Li2GaMnSe4 (P2/m), spins ferromagnetic / DFT-LDA / total magnetic moment per atom 0.44 μB per atom
Fe1 Mn1 Ni9 Pt1 (P4mm, No. 99), (001)-plane biaxial strain: -3.6% / GGA-PBEsol / total magnetic moment per atom 0.93 μB per atom
Fe17 La2 (R-3m, No. 166), (0001)-plane biaxial strain: -1% / GGA-PBEsol / total magnetic moment per atom 1.58 μB per atom
Co4 Nb1 Pt1 (F-43m, No. 216), (001)-plane biaxial strain: -1.5% / r2SCAN meta-GGA / total magnetic moment per atom 1.09 μB per atom
Fe1 P4 V3 (Pm, No. 6) / r2SCAN meta-GGA (remark: doubtful) / total magnetic moment per atom 0.30 μB per atom
Co2 Ni1 Ti1 (P4/mmm, No. 123), using the TiRhCo2 cell parameters / r2SCAN meta-GGA (remark: doubtful) / total magnetic moment per atom 0.45 μB per atom
Hf1 O6 Ta1 V2 (R3, No. 146), 5 GPa / r2SCAN meta-GGA / total magnetic moment per atom 0.10 μB per atom
Fe3 Si4 (C2/m, No. 12), in the ferromagnetic phase / r2SCAN meta-GGA / total magnetic moment per atom 0.74 μB per atom
Fe1 Mn1 Zn2 (I4/mmm, No. 139), 3 GPa / r2SCAN meta-GGA / total magnetic moment per atom 1.44 μB per atom
Fe6InSi (R-3m), spins ferromagnetic / HSE06 hybrid DFT / total magnetic moment per atom 2.01 μB per atom
Al4 Pt2 V1 (R-3m, No. 166) / PBEsol+SOC (remark: not the ground state) / total magnetic moment per atom 0.00 μB per atom
ferric antimonate (I41md, No. 109), (001)-plane biaxial strain: +2.4% / MVS / total magnetic moment per atom 0.00 μB per atom
Li2 Mo1 Na1 O4 (I-42m, No. 121) / GGA-PBEsol / total magnetic moment per atom 0.12 μB per atom
F2 Mn2 O1 Se2 Sr2 (I4/mmm, No. 139), in the ferromagnetic phase / BEEF-vdW / total magnetic moment per atom 1.02 μB per atom
Al1 Cr1 (Cmcm, No. 63) / r2SCAN meta-GGA / total magnetic moment per atom 1.39 μB per atom
FeCoNi6 (Pmm2) / TPSS / total magnetic moment per atom 1.04 μB per atom
C1 Co2 Cr2 (R-3m, No. 166) / GGA-PBEsol / total magnetic moment per atom 0.50 μB per atom
SrIrRhO6 (P-31m) / r2SCAN meta-GGA / total magnetic moment per atom 0.14 μB per atom
Ag2 Ge2 U1 (I4/mmm, No. 139) / r2SCAN meta-GGA / total magnetic moment per atom 0.58 μB per atom
Fe13 Ge3 (Pm-3m, No. 221), (001)-plane biaxial strain: +0.75% / r2SCAN meta-GGA / total magnetic moment per atom 2.09 μB per atom
Al1 Cr1 Hf1 Ru1 (F-43m, No. 216), ↑↑↓↓ / DFT-LDA / total magnetic moment per atom 0.00 μB per atom
Fe2 Ni3 Pd3 (Pmmm, No. 47) / r2SCAN meta-GGA / total magnetic moment per atom 1.25 μB per atom
Co1 Fe1 Ni2 (Pmm2, No. 25), sheared by +0.75% between the [001] and [100] axes / GGA-PBEsol / total magnetic moment per atom 1.36 μB per atom
MnFe6Ge6 (P6/mmm), +2% uniaxial strain along [11-20] / GGA-PBEsol / total magnetic moment per atom 0.92 μB per atom
Cl2 Co1 F2 Na2 (C2/m, No. 12), udud magnetic order / HSE06 hybrid DFT / total magnetic moment per atom 0.00 μB per atom
Ti2Si2O7 (C2/m), +2.25% uniaxial strain along [010] / r2SCAN meta-GGA (remark: doubtful: it relaxed to a cell whose proportions differ from the given one's by over 8%) / total magnetic moment per atom 0.18 μB per atom
vanadium oxymonochloride, nanosheet, +1.2% equibiaxial in-plane strain / WC / total magnetic moment per atom 0.67 μB per atom
Fe4 Mn1 Ti1 (F-43m, No. 216), sheared by +3.38% between the [001] and [110] axes / r2SCAN meta-GGA (remark: doubtful) / total magnetic moment per atom 1.90 μB per atom
Ag1 Ca2 Cu1 Mn1 O2 S2 (I-4m2, No. 119) / r2SCAN meta-GGA / total magnetic moment per atom 0.50 μB per atom
Mo1 Rb4 S4 (P-43m, No. 215) / HSEsol / total magnetic moment per atom 0.22 μB per atom
Chevrel-phase NpMo6Se8 / GGA-PBEsol / total magnetic moment per atom 0.22 μB per atom
barium plutonate (Pm-3m, No. 221) / PBEsol+U / total magnetic moment per atom 0.80 μB per atom